First-principles data

We ran DFT-r2SCAN on TiRuCu in #107 and found that its elastic Debye temperature is 395.5 K.